DFT results

Calculations on the reaction H* + H* → H2(g) (recombinative desorption) at neighbouring atoms of two dimers in one row (Ge-H and Ge-H) on H-covered Ge(001)-2×1, with one Ga atom as the first atom's partner in its dimer (no H on Ga, 2.56 nm² cell) with HSE06-D3(BJ)//r²SCAN+rVV10 (remark: not checked against measurements) yield an energy of reaction to the separated products of 1.53 eV, a pre-desorption reaction energy (to adsorbed products) of 1.43 eV and a ΔE_des of the gaseous product of 0.10 eV. Calculations on the etch step *W + *O → WO(g) (the W is an adatom, and takes O from the terrace) on W(110) with a terrace O density of 0.9 per nm² (1.13 nm² slab cell) with r²SCAN+rVV10 (remark: not checked against measurements) yield an energy change of the surface reaction up to the adsorbed products, without desorption of 0.81 eV and an energy change to the adsorbed product in its lowest-energy binding mode found of 0.63 eV. With r²SCAN+rVV10, we obtain for the etch step (*O)(*Si)(*SiH)SiH + H2O2(g) → (*O)(*Si)SiH(OH) + *SiH(OH) (H2O2 breaking the Si-Si dimer bond; O inserted in one of its back bonds) on Si(100)-(2×1):H with one H on each dimer atom (1.18 nm² slab cell) (remark: not checked against measurements) an energy change from the separated reactants to the product of -5.74 eV. Calculations on the etch step *MoI + *I → MoI2(g) (the Mo is an adatom, and takes I from the terrace) on Mo(110) with a terrace I density of 3.6 per nm² (1.12 nm² slab cell) with rev-vdW-DF2//r²SCAN+rVV10 (remark: not checked against measurements; other bonds change too) yield an energy change of the surface reaction up to the adsorbed products, without desorption of 0.02 eV. Calculations on the reaction CH3C(CH)C(CH3)CHO* + O* → CH3C(C)C(CH3)CHO* + OH* on Ru(10-15) with r²SCAN+rVV10//rev-vdW-DF2 (remark: not checked against measurements) yield a ΔE of reaction with adsorbates at infinite separation of -0.30 eV. With HSE06-D3(BJ)//r²SCAN+rVV10, we obtain for the reaction O-SiH(NMe2)2* + NH2 → O-Si(NMe2)2* + NH3 (hydrogen abstraction by a radical; following O-H* + SiH(NMe2)3 → O-SiH(NMe2)2* + HNMe2; the grafted Si is bonded to one O of the surface) on low-cristobalite SiO2(101) carrying 4.9 single (Q³) SiOH groups per 100 Å² (A_cell = 1.63 nm²) (remark: not checked against measurements) a final-state energy with the by-product desorbed, referenced to the isolated reactants of -0.73 eV, an E(adsorbed products before desorption) − E(separated reactants) of -1.31 eV and an energy required to desorb the gaseous product of 0.58 eV. With RPBE//rev-vdW-DF2, we obtain for the reaction HI* + O* → OH* + I* on Al/Co-terminated CoAl(110) (remark: not checked against measurements) a ΔE of reaction with adsorbates at infinite separation of -1.51 eV. Calculations on the reaction N-H* + GeH4 → N-GeH3* + H2 on amorphous Si2N2O surface terminated with 1.7 NH2, 3.4 OH and 3.4 NH groups per nm² (in-plane cell area 1.18 nm²) with r²SCAN+rVV10 (remark: not checked against measurements; its edge-sharing tetrahedra may be unusually reactive; one patch of a glass that a learned potential made; the slab has a lower form) yield a reaction energy with the products still adsorbed, referenced to the separated reactants of 0.00 eV, a ΔEr for non-interacting reactants going to non-interacting products of 0.06 eV and a gaseous product desorption energy of 0.07 eV.